Computed values

- W₄VNb₅(110) surface (P4/mmm), d_slab = 9.0 Å: HSE12 density of states within about 0.2 eV of the Fermi level 0.604 states/eV per atom
- Ni₅Ru₄V₄(101) surface (I4/m), d_slab = 10.4 Å: PBEsol density of states within about 0.2 eV of the Fermi level 0.915 states/eV per atom
- CuCo₃, slab cut parallel to the (11-20) plane, slab thickness ca. 7 Å, Miller indices {110} in the underlying cubic lattice, Pd substitution at the outermost Cu positions: r²SCAN density of states within about 0.2 eV of the Fermi level 0.758 states/eV per atom, spin polarisation near the Fermi level -57.27 %, largest spin moment on one atom 2.094 μB
- MgCu2In (P63/mmc), (11-20) surface, 10.9 Å film: LDA (remark: doubtful) density of states within about 0.2 eV of the Fermi level 0.394 states/eV per atom